Computed values

1. reaction Ru(C2H5)Cp(CO)2* → Ru(CH3CH)Cp(CO)2* + H* on Ru(0001) precovered with 7.5 H per nm², surface cell area 1.59 nm²: harmonic transition-state theory on RPBE//rev-vdW-DF2 (remark: may be too fast, as any rise to the separated fragments isn't counted) log10(k_f/s⁻¹) at 200 °C 10.2, log10(k_f/s⁻¹) at 300 °C 10.7, log10(k_f/s⁻¹) at 400 °C 11.1, log10 of the reactive sticking probability at 300 °C, assuming no blocking by the layer -8.7
2. bond scission of adsorbed CH₂ that gives CH* and H* on molybdenum (110): harmonic transition-state theory on r2SCAN+rVV10//rev-vdW-DF2 (remark: the same calculation in rev-vdW-DF2 missed its lab check on barriers) log10(k_f/s⁻¹) at 200 °C 11.4, log10(k_f/s⁻¹) at 300 °C 11.5, log10(k_f/s⁻¹) at 400 °C 11.7, log10 of the site-normalized backward rate constant in s⁻¹ at unit coverages, 300 °C 4.3
3. CH₃CH* dissociation to CH₃C* and H* on Mo/Si-terminated t-MoSi₂(110): harmonic transition-state theory on optB88-vdW//rev-vdW-DF2 (remark: the same calculation in rev-vdW-DF2 missed its lab check on barriers) log10(k_f/s⁻¹) at 200 °C 12.3, log10(k_f/s⁻¹) at 300 °C 12.5, log10(k_f/s⁻¹) at 400 °C 12.6, log10 of the site-normalized backward rate constant in s⁻¹ at unit coverages, 300 °C 6.2
4. Rh(cyclo-CH₂CH₂CHCHCH₂CHCHCH)* → Rh* + cyclo-CH₂CH₂CHCHCH₂CHCHCH* on Rh(211): harmonic transition-state theory on r2SCAN+rVV10//rev-vdW-DF2 (remark: the same calculation in rev-vdW-DF2 missed its lab check on barriers; the barrier may be too low, as DFT didn't follow the whole path; DFT didn't follow the whole path; the slab's lower magnetic state isn't used) log10(k_f/s⁻¹) at 200 °C 3.0, log10(k_f/s⁻¹) at 300 °C 4.8, log10(k_f/s⁻¹) at 400 °C 6.0, log10 of the site-normalized backward rate constant in s⁻¹ at unit coverages, 300 °C 4.7